Simulation summary

[HSE06 ΔSCF] SiO₂ on the {0001} faces of 4H-SiC (structural model 3), C atom (bonded to 4 Si at 1.90 to 1.96 Å; 1.9 Å from the defect's centre; 1.2 Å into the 4H-SiC from the interface at the Si face (0001) of 4H-SiC) at a Si dangling bond (backed by three C) (charge 0; spin moment 1 μB; 0.7 Å into the 4H-SiC from the interface at the Si face (0001) of 4H-SiC) in a stack (remark: atoms' shifts narrowly missed their lab check; one small model of the interface; the mean of any spin-split line): C 1s core-level shift (CLS) referenced to the average binding energy inside the 4H-SiC with the defect absent = 0.45 eV
[PBEsol ΔSCF on r2SCAN+rVV10 geometries] amorphous SiO₂ surface with OH at an areal density of 4.1 nm⁻², C atom (in C8H25MoN4; bonded to 3 H and N; one of 8 alike) of reacted Mo(NMe2)4 (turned into C8H25MoN4 (with H from the slab, on O)), θ = 0.69 nm⁻² (remark: not checked against measurements; one small patch, and a learned potential made the glass; the surface is metastable, as it has a lower form; other products may be lower): core-level C 1s binding-energy shift (relative to C bonded to 3 H and N in gaseous Mo(NMe2)4) = -0.26 eV
[r2SCAN ΔSCF on r2SCAN+rVV10 geometries] β-Si3N4(0001) with 6.0 NH2 and 6.0 NH per nm², C atom (in CH3O3S, which has no bond to the surface; bonded to 3 H and S) of reacted MeSO3H (split into CH3O3S (with no bond to the surface) and H (on N)), coverage 0.67 per nm² (remark: not checked against measurements; other products may be lower): C 1s CLS (ref.: C bonded to 3 H and S in MeSO3H gas) = -2.58 eV, initial-state part of the C 1s shift (relative to C bonded to 3 H and S in gaseous MeSO3H) = -1.62 eV, final-state (screening) part of the C 1s shift (relative to C bonded to 3 H and S in gaseous MeSO3H) = -0.96 eV
[HSE06 ΔSCF on r2SCAN+rVV10 geometries] Si(100)-(2×1):H,OH with one of each on every dimer and all OH along the same edge of the row, C atom (in C4F5; bonded to 2 C, and to Si of the surface) of reacted hexafluorobutadiene (split into C4F5 (on Si) and F (on Si)), θ = 0.85 nm⁻² (remark: not checked against measurements; other products may be lower): core-level C 1s binding-energy shift (relative to C bonded to 2 C and F in gaseous C4F6) = -4.83 eV
[PBEsol ΔSCF on r2SCAN+rVV10 geometries] Ir(111) with a quarter monolayer of O adsorbed at fcc hollows in a (2×2) pattern, C atom (in CH3Zn; bonded to 3 H and Zn) of reacted ZnMe2 (split into CH3Zn (on Ir) and CH3 (on Ir)), θ = 0.98 nm⁻² (remark: not checked against measurements; other products may be lower): core-level C 1s binding-energy shift (relative to C bonded to 3 H and Zn in gaseous ZnMe2, after adding the adsorbate-free surface's work function) = -1.17 eV
[r2SCAN ΔSCF on r2SCAN+rVV10 geometries] bare W(110), C atom (in C4H4; bonded to H and C, and to 3 W of the surface) of reacted thiophene (split into C4H4 (on W) and S (on W)), coverage 0.88 per nm² (remark: not checked against measurements; other products may be lower): core-level C 1s binding-energy shift (relative to C bonded to H, C and S in gaseous thiophene, after adding the adsorbate-free surface's work function) = -2.08 eV, initial-state part of the C 1s shift (relative to C bonded to H, C and S in gaseous thiophene, after adding the adsorbate-free surface's work function) = 1.02 eV, final-state (screening) part of the C 1s shift (relative to C bonded to H, C and S in gaseous thiophene, after adding the adsorbate-free surface's work function) = -3.10 eV
[r2SCAN ΔSCF on r2SCAN+rVV10 geometries] hydroxylated monoclinic ZrO₂ (1̄11) facet with 4.5 μ-OH groups per nm², C atom (in C3H9Si; bonded to 3 H and Si; one of 3 alike) of the adsorbed product of the step O-H* + SiMe3(NMe2) → O-SiMe3* + HNMe2, θ = 0.75 nm⁻² (remark: not checked against measurements; the product may have lower forms): ΔBE(C 1s) vs. C bonded to 3 H and 1 Si in Me3SiNMe2(g) = -0.79 eV, initial-state shift ΔE_init(C 1s) relative to C bonded to 3 H and Si in a free Me3SiNMe2 molecule = 0.27 eV, C 1s final-state shift relative to C bonded to 3 H and Si in gas-phase DMATMS = -1.06 eV
[RPBE ΔSCF on r2SCAN+rVV10 geometries] Ru(0001), with a quarter layer of O in hcp hollows (2×2), C atom (in C8H13Pt; bonded to 3 H and Pt; one of 2 alike) of the adsorbed product of the step Pt(MeCp)Me3 → Pt(MeCp)Me2* + Me*, coverage 0.99 per nm² (remark: not checked against measurements; the product may have lower forms): C 1s CLS vs. C bonded to 3 H and Pt in gaseous (CH3C5H4)Pt(CH3)3, aligned to the vacuum level by adding the adsorbate-free slab's work function = -0.59 eV